HISS predicts that BaMgAg2In (I-4m2, No. 119) has a computed energy band gap of 0.00 eV.